OFR2 run on ordered In₀.₁₂₅Ga₀.₈₇₅P₀.₂₅As₀.₇₅ [Cm], As-site Sb (Sb_{As}) (site 3 of 6), substituted fraction x = 1/12 (remark: doubtful: it includes the strain energy of another functional's geometry) finished: substitution energy = 0.55 eV
HSE06 hybrid DFT run on SrPbSe₂ [P4/mmm] finished: formation energy = -1.45 eV/atom
vdW-DF3-opt2 run on V₂MoSi [P4₂/mmc] finished: density of states within about 0.4 eV of the Fermi level = 0.825 states/eV per atom
SG4 run on Sr₂Rh₂Ga₃ [C2/m], Rh-site Ir (Ir_{Rh}), substituted fraction x = 1/8 (remark: doubtful: it includes the strain energy of another functional's geometry) finished: substitution energy = 0.26 eV